Compound; Symmetry; Case; Method; Remark; Result
AlGe2PbTi4; P2/m; -; r²SCAN+SOC; -; D(E) averaged from about 0.4 eV below to about 0.4 eV above EF 0.538 states/eV per atom
GeLa3Pt3; P-1; neutral La vacancy (VLa) (7-fold site), 28 atoms per supercell; DFT-r2SCAN; -; D(E) averaged from about 0.4 eV below to about 0.4 eV above EF 0.650 states/eV per atom
Ge5Ni4Pt4Si3; Cm; -; mBEEF; -; D(E) averaged from about 0.4 eV below to about 0.4 eV above EF 0.310 states/eV per atom
Ga3O2Sc9; P-3m1; neutral Sc vacancy (VSc) (14-fold site), 28 atoms per supercell; DFT-PBEsol; -; D(E) averaged from about 0.4 eV below to about 0.4 eV above EF 0.834 states/eV per atom
AlIrMgRh; F-43m; neutral Mg vacancy (VMg), 32 atoms per supercell; DFT (LDA); -; D(E) averaged from about 0.4 eV below to about 0.4 eV above EF 0.465 states/eV per atom
CTi2; I4_1/amd; substitutional Ta on the Ti site (TaTi), 1 out of 16; r²SCAN+SOC; -; D(E) averaged from about 0.4 eV below to about 0.4 eV above EF 0.496 states/eV per atom
Fe3Ta2V; R-3m; substitutional W on the vanadium site (W_V), 1 out of 4; SOGGA; -; "D(E) averaged from about 0.4 eV below to about 0.4 eV above EF 1.221 states/eV per atom; spin polarization ratio near the Fermi energy -14.84 %; net spin magnetic moment per cell 13.86 μ_B; largest single-site spin moment (m_max) 1.340 μ_B"
Co2NiO4; Imma; -; optPBE-vdW; doubtful; "D(E) averaged from about 0.4 eV below to about 0.4 eV above EF 0.495 states/eV per atom; spin polarization ratio near the Fermi energy -62.76 %; largest single-site spin moment (m_max) 2.363 μ_B"
SrZn3Ga9; C2/m; -; DFT-r2SCAN; -; D(E) averaged from about 0.4 eV below to about 0.4 eV above EF 0.321 states/eV per atom
Pd2Pt9Ru; P4/mmm; -; DFT-PBEsol; -; D(E) averaged from about 0.4 eV below to about 0.4 eV above EF 1.430 states/eV per atom
Au4In3Sb3; P3m1; -; MS2; -; D(E) averaged from about 0.4 eV below to about 0.4 eV above EF 0.395 states/eV per atom
TiHf2NbO8; Cmm2; -; DFT-PBEsol; -; "D(E) averaged from about 0.4 eV below to about 0.4 eV above EF 0.407 states/eV per atom; spin polarization ratio near the Fermi energy 46.37 %; largest single-site spin moment (m_max) 0.372 μ_B"
Au4InPd2Sn7; P1; -; DFT-PBEsol; -; D(E) averaged from about 0.4 eV below to about 0.4 eV above EF 0.373 states/eV per atom
Y6Au5Sn; Cmmm; -; HISS; -; D(E) averaged from about 0.4 eV below to about 0.4 eV above EF 0.441 states/eV per atom
LaRuCoB2; I-4m2; neutral B-on-Ru antisite, 25-atom cell; r²SCAN-L; -; D(E) averaged from about 0.4 eV below to about 0.4 eV above EF 0.532 states/eV per atom
Ni3Fe; P63/mmc; Al substituting for Fe, 1 in 6; DFT-PBEsol; -; "D(E) averaged from about 0.4 eV below to about 0.4 eV above EF 0.834 states/eV per atom; spin polarization ratio near the Fermi energy -46.92 %; net spin magnetic moment per cell 23.78 μ_B; largest single-site spin moment (m_max) 2.801 μ_B"
Al4Ca2CuPt3; C222; substitutional Ni on the Al site (NiAl) (site 1 of 3), 1 out of 12; DFT-r2SCAN; -; D(E) averaged from about 0.4 eV below to about 0.4 eV above EF 0.466 states/eV per atom
NbMo4Pt2Cu; P-4m2; neutral Nb-on-Pt antisite, 32-atom cell; HSEsol; -; D(E) averaged from about 0.4 eV below to about 0.4 eV above EF 0.570 states/eV per atom
La4CuO7; C2/m; Hf substituting for La (8-fold site), 12.5% Hf; DFT-PBEsol; -; D(E) averaged from about 0.4 eV below to about 0.4 eV above EF 0.100 states/eV per atom
AgAl4; I4/mmm; substitutional Li on the Ag site (LiAg), 1 out of 5; WC; doubtful; D(E) averaged from about 0.4 eV below to about 0.4 eV above EF 0.335 states/eV per atom
AuPdScZn; F-43m; neutral antisite Sc on the Pd sublattice (ScPd), 32 atoms per supercell; DFT-PBEsol; -; D(E) averaged from about 0.4 eV below to about 0.4 eV above EF 0.572 states/eV per atom
HfZr2CoNi2Al3; Amm2; -; DFT-PBEsol; -; "D(E) averaged from about 0.4 eV below to about 0.4 eV above EF 0.689 states/eV per atom; maximum phonon frequency at Γ (simulation cell) 339.1 cm⁻¹; ΔH_mix relative to Zr3CoNi2Al3 (P-62m) and Hf3CoNi2Al3 (P-62m) 0.090 meV atom⁻¹"
BiIn4O8Sb3; R-3m; -; TM; doubtful; D(E) averaged from about 0.4 eV below to about 0.4 eV above EF 0.172 states/eV per atom
Hf2Sc8Zr; P-1; substitutional Nb on the Sc site (NbSc) (next to 2 Hf, 9 Sc and 1 Zr), 1 out of 24; SOGGA11; -; D(E) averaged from about 0.4 eV below to about 0.4 eV above EF 1.548 states/eV per atom
Ca5NbN4F2; Amm2; neutral F vacancy, 36-atom cell; DFT-HSE06; -; D(E) averaged from about 0.4 eV below to about 0.4 eV above EF 0.043 states/eV per atom
δ-Al3Pd2; -; substitutional Cu on the Pd site (CuPd), 1 out of 18; DFT-HSE06; -; D(E) averaged from about 0.4 eV below to about 0.4 eV above EF 0.202 states/eV per atom
Co3Ge2Sn; P6/mmm; neutral antisite Co on the Sn sublattice (CoSn), 36 atoms per supercell; optB86b-vdW; -; "D(E) averaged from about 0.4 eV below to about 0.4 eV above EF 0.686 states/eV per atom; spin polarization ratio near the Fermi energy -8.34 %; net spin magnetic moment per cell 4.054 μ_B; largest single-site spin moment (m_max) 2.149 μ_B"
UPd2Al3; P6/mmm; neutral Al vacancy, 36-atom cell; DFT-PBEsol; not the ground state; "D(E) averaged from about 0.4 eV below to about 0.4 eV above EF 1.365 states/eV per atom; spin polarization ratio near the Fermi energy 61.11 %; net spin magnetic moment per cell 12.51 μ_B; largest single-site spin moment (m_max) 1.918 μ_B"
GeMoO4; I4_1md; neutral antisite Ge on the Mo sublattice (GeMo), 24 atoms per supercell; r²SCAN+rVV10; -; "D(E) averaged from about 0.4 eV below to about 0.4 eV above EF 0.151 states/eV per atom; spin polarization ratio near the Fermi energy 97.03 %; net spin magnetic moment per cell 6 μ_B; largest single-site spin moment (m_max) 1.346 μ_B"
BaBiSbZn; C2/m; neutral Sb vacancy (VSb), 32 atoms per supercell; DFT-HSE06; -; D(E) averaged from about 0.4 eV below to about 0.4 eV above EF 0.192 states/eV per atom
Nb2PtS4Se2; C2/m; -; HISS+SOC; -; D(E) averaged from about 0.4 eV below to about 0.4 eV above EF 0.099 states/eV per atom
ordered Hf0.5Ti0.5Si2; Pmma; -; DFT-HSE06; -; D(E) averaged from about 0.4 eV below to about 0.4 eV above EF 0.212 states/eV per atom